DFT results

With GGA-PBEsol, we obtain for L12 ScRh3 (at the lattice parameters of TaRh3) a density of states within about 0.2 eV of the Fermi level of 0.902 states/eV per atom and a mean Fermi velocity of 4.060 10⁵ m/s.

Calculations on ZrCuAuZn (F-43m, cubic) with SCAN yield a density of states within about 0.2 eV of the Fermi level of 0.345 states/eV per atom and a mean Fermi velocity of 5.465 10⁵ m/s.

With rVV10, we obtain for TaWSe3Te (P3m1, trigonal) ((0001) in-plane biaxial strain of +3%, no out-of-plane cell relaxation) a density of states within about 0.2 eV of the Fermi level of 0.516 states/eV per atom, an energy relative to the unstrained cell of 22.17 meV/atom and a mean in-plane stress, positive in tension of 4.849 GPa.

Calculations on Rh3Sn (Pm-3m) with vdW-DF3-opt1 yield a density of states within about 0.2 eV of the Fermi level of 1.075 states/eV per atom and a mean Fermi velocity of 3.183 10⁵ m/s.

Calculations on MgLu2IrO6 (R-3, rhombohedral) with GGA-PBEsol yield a density of states within about 0.2 eV of the Fermi level of 0.543 states/eV per atom, a spin polarisation near the Fermi level of -47.86 %, a shear modulus (Hill average) of 51.99 GPa, a Young's modulus (Hill average) of 136.4 GPa, an elastic constant C11 of 256.9 GPa and an elastic constant C12 of 126.3 GPa.

With HSE, we obtain for CsVTe3 (C222_1, orthorhombic) a density of states within about 0.2 eV of the Fermi level of 0.178 states/eV per atom.

Calculations on ZrHf2Se4Te2 (P3m1, trigonal) (at the lattice parameters of ZrPt2Se4Te2) with optB88-vdW yield a density of states within about 0.2 eV of the Fermi level of 0.190 states/eV per atom.

With r²SCAN, we obtain for α-Zr (shear strain of +4.5% between the [11-20] and [0001] directions) a density of states within about 0.2 eV of the Fermi level of 0.908 states/eV per atom, a mean Fermi velocity of 3.438 10⁵ m/s, a Drude plasma energy (mean over directions) of 4.025 eV, a resistivity times mean free path, ρλ (mean over directions) of 13.92 10⁻¹⁶ Ω m², an energy relative to the unstrained cell of 4.368 meV/atom and a shear stress of 1.367 GPa.

Calculations on Li2PdSb (F-43m, cubic) with r²SCAN yield a density of states within about 0.2 eV of the Fermi level of 0.306 states/eV per atom, a mean Fermi velocity of 8.244 10⁵ m/s, a Drude plasma energy (mean over directions) of 5.992 eV and a resistivity times mean free path, ρλ (mean over directions) of 11.84 10⁻¹⁶ Ω m².

Calculations on Sc6Ga2N (Fm-3m) with BLYP yield a density of states within about 0.2 eV of the Fermi level of 0.849 states/eV per atom.

With TPSS, we obtain for Ir2RhAl3 (Cmmm, orthorhombic) (ε_biax = +1% in the (001) plane) a density of states within about 0.2 eV of the Fermi level of 0.355 states/eV per atom.

Calculations on Sc3Pd2Ga (P4/mmm, tetragonal) with GGA-PBEsol (remark: doubtful: the average over energy may be far from the value at the Fermi level itself, and can even change the other way) yield a density of states within about 0.2 eV of the Fermi level of 0.630 states/eV per atom.

With r²SCAN, we obtain for Mg6AlIn (P4/mmm) a density of states within about 0.2 eV of the Fermi level of 0.400 states/eV per atom.

With r²SCAN, we obtain for Zr4CuGa (I422, tetragonal) a density of states within about 0.2 eV of the Fermi level of 0.928 states/eV per atom, a Drude plasma energy (mean over directions) of 2.486 eV, a Drude plasma energy (in the basal plane) of 2.308 eV, a Drude plasma energy (along c) of 2.807 eV, a resistivity times mean free path, ρλ (mean over directions) of 21.51 10⁻¹⁶ Ω m² and a resistivity times mean free path, ρλ (in the basal plane) of 21.61 10⁻¹⁶ Ω m².

Calculations on Ti5In3 (Cmmm, orthorhombic) with optPBE-vdW yield a density of states within about 0.2 eV of the Fermi level of 1.295 states/eV per atom.

Calculations on LaRhGa (C2/m, monoclinic) (at the lattice parameters of LaCuGa) with r2SCAN+rVV10 yield a density of states within about 0.2 eV of the Fermi level of 0.708 states/eV per atom.

With GGA-PBEsol, we obtain for PdAuCoSn2 (P3m1, trigonal) a density of states within about 0.2 eV of the Fermi level of 0.518 states/eV per atom, a shear modulus (Hill average) of 35.30 GPa, a Young's modulus (Hill average) of 97.40 GPa, an elastic constant C11 of 184.3 GPa, an elastic constant C12 of 122.4 GPa and an elastic constant C13 of 92.35 GPa.

With GGA-PBEsol, we obtain for Mg2La2Ag3AuIn2 (C2) (remark: doubtful) a density of states within about 0.2 eV of the Fermi level of 0.612 states/eV per atom.

Calculations on BaPtTe (P-6m2) with r²SCAN yield a density of states within about 0.2 eV of the Fermi level of 0.103 states/eV per atom.

With r2SCAN+D3(BJ), we obtain for sudovikovite (PtSe2) (uniaxial strain ∥ [11-20]: +0.5%) a density of states within about 0.2 eV of the Fermi level of 0.150 states/eV per atom, an energy relative to the unstrained cell of 0.225 meV/atom, a uniaxial stress, positive in tension of 0.624 GPa and a mean Fermi velocity of 3.471 10⁵ m/s.

Calculations on PtSbTe (Pmn2_1, orthorhombic) with r2SCAN+SOC yield a density of states within about 0.2 eV of the Fermi level of 0.522 states/eV per atom.

With GGA-PBEsol, we obtain for Ti2TaCN2 (Imm2, orthorhombic) a density of states within about 0.2 eV of the Fermi level of 0.364 states/eV per atom, a shear modulus (Hill average) of 201.1 GPa, a Young's modulus (Hill average) of 494.4 GPa, a Drude plasma energy (mean over directions) of 6.783 eV, a resistivity times mean free path, ρλ (mean over directions) of 7.735 10⁻¹⁶ Ω m² and a Poisson's ratio (Hill average) of 0.229.

Calculations on Au2HgSnSeTe3 (Cm, monoclinic) with r²SCAN (remark: doubtful: this method may have relaxed the cell to another structure than the given one) yield a density of states within about 0.2 eV of the Fermi level of 0.043 states/eV per atom.

With WC, we obtain for Mg2ZrCu (P4/mmm, tetragonal) a density of states within about 0.2 eV of the Fermi level of 0.693 states/eV per atom and a mean Fermi velocity of 4.874 10⁵ m/s.